Calculated properties

KLaPaS4 in Imma, No. 74 by r2SCAN+rVV10 shifted to the HSE06 gap → na(589 nm) 2.27, refractive index nb at 589 nm 2.11, refractive index n in the crystallographic c direction at λ = 589 nm 2.21
CsMoO(P2O7) in P2_1/c, No. 14 by r2SCAN+U shifted to the HSE06 gap → refractive index nb at 589 nm 1.75, refractive index at 589 nm in a direction 4° from the a axis 1.76, refractive index n for 589 nm light polarised almost normal to the a–b plane 1.83
KHg2MnBr8 in P-1, No. 2 by r2SCAN+U+rVV10 shifted to the HSE06 gap → n (λ = 589 nm, E at 38° to b) 1.91, principal index of refraction at λ = 589 nm with vibration direction 49° from c 1.95, refractive index at 589 nm in a direction 44° from the a axis 2.54
NaLi2CoF6 in P1, No. 1 by r2SCAN+U shifted to the HSE06 gap → refractive index at 589 nm in a direction 55° from the a axis 1.47, n (λ = 589 nm, E at 30° to b) 1.47, principal index of refraction at λ = 589 nm with vibration direction 30° from c 1.53
InCrMo2O8 in P-3m1, No. 164 by r2SCAN+U shifted to the HSE06 gap → refractive index at 589 nm (E ⊥ c) 2.19, refractive index n in the crystallographic c direction at λ = 589 nm 2.14
Ag2AuNpO6 in C2/m, No. 12 by r2SCAN shifted to the HSE06 gap → refractive index n for 589 nm light polarised nearly normal to the b–c plane 2.84, refractive index nb at 589 nm 3.06, principal index of refraction at λ = 589 nm with vibration direction 9° from c 3.09
AgAu3S2 in R-3m by r2SCAN+rVV10 shifted to the HSE06 gap → refractive index at 589 nm (E ⊥ c) 3.30, refractive index n in the crystallographic c direction at λ = 589 nm 2.92
CaReN3 in C2/c, No. 15 by r2SCAN shifted to the HSE06 gap → refractive index at 589 nm in a direction 6° from the a axis 2.67, refractive index nb at 589 nm 2.68, refractive index n for 589 nm light polarised almost normal to the a–b plane 2.92
DyI3 in C2/m, No. 12 by r2SCAN+rVV10 shifted to the HSE06 gap → refractive index along c* at a wavelength of 589 nm 2.15, na(589 nm) 2.20, refractive index nb at 589 nm 2.20
CsCuF6 in R-3m by r2SCAN shifted to the HSE06 gap → refractive index at 589 nm (E ⊥ c) 1.95, refractive index n in the crystallographic c direction at λ = 589 nm 2.06
AlCrSe3 in Cmc2_1, No. 36 by r2SCAN+rVV10 shifted to the HSE06 gap → na(589 nm) 3.51, refractive index nb at 589 nm 3.16, refractive index n in the crystallographic c direction at λ = 589 nm 3.53
Na2YRhO4 in P2/m, No. 10 by r2SCAN shifted to the HSE06 gap → refractive index n for 589 nm light polarised almost normal to the a–b plane 2.00, refractive index at 589 nm in a direction 5° from the a axis 2.14, refractive index nb at 589 nm 2.26
Ba6BiSb2P in P21/c by r2SCAN+rVV10 shifted to the HSE06 gap → principal index of refraction at λ = 589 nm with vibration direction 62° from c 3.73, refractive index at 589 nm in a direction 27° from the a axis 3.76, refractive index nb at 589 nm 3.97
K2TiOSe2 in C2/m, No. 12 by r2SCAN+rVV10 shifted to the HSE06 gap → refractive index nb at 589 nm 1.85, refractive index at 589 nm in a direction 59° from the a axis 2.14, principal index of refraction at λ = 589 nm with vibration direction 18° from c 2.31
VBr4 in P-42m, No. 111 by r2SCAN+U+rVV10 shifted to the HSE06 gap → refractive index at 589 nm (E ⊥ c) 2.04, refractive index n in the crystallographic c direction at λ = 589 nm 2.21
TlZnVF6 in Imma, No. 74 by r2SCAN+U shifted to the HSE06 gap → na(589 nm) 1.61, refractive index nb at 589 nm 1.59, refractive index n in the crystallographic c direction at λ = 589 nm 1.61
CsGdCrS3 in Cmcm by r2SCAN+rVV10 shifted to the HSE06 gap → na(589 nm) 2.43, refractive index nb at 589 nm 2.16, refractive index n in the crystallographic c direction at λ = 589 nm 2.56
CsRbS2 in Pnma by r2SCAN+rVV10 shifted to the HSE06 gap → na(589 nm) 1.78, refractive index nb at 589 nm 1.99, refractive index n in the crystallographic c direction at λ = 589 nm 1.78
Tb2SiI2 in P-3m1, No. 164 by r2SCAN+rVV10 shifted to the HSE06 gap → refractive index at 589 nm (E ⊥ c) 1.85, refractive index n in the crystallographic c direction at λ = 589 nm 3.40
AgIn2F7 in R-3m by r2SCAN shifted to the HSE06 gap → refractive index at 589 nm (E ⊥ c) 1.60, refractive index n in the crystallographic c direction at λ = 589 nm 1.61
CsRb2PdCl5 in P4/mbm by r2SCAN+rVV10 shifted to the HSE06 gap → refractive index at 589 nm (E ⊥ c) 1.73, refractive index n in the crystallographic c direction at λ = 589 nm 1.82
Zn5Se4S in P3m1, No. 156 by r2SCAN shifted to the HSE06 gap → refractive index at 589 nm (E ⊥ c) 2.55, refractive index n in the crystallographic c direction at λ = 589 nm 2.57
α-Mg2C3 by r2SCAN shifted to the HSE06 gap → na(589 nm) 3.02, refractive index nb at 589 nm 2.42, refractive index n in the crystallographic c direction at λ = 589 nm 1.94
C20H34N4O4S2 in P-1 by r2SCAN+rVV10 shifted to the HSE06 gap → n (λ = 589 nm, E at 35° to b) 1.55, principal index of refraction at λ = 589 nm with vibration direction 46° from c 1.77, refractive index at 589 nm in a direction 37° from the a axis 1.81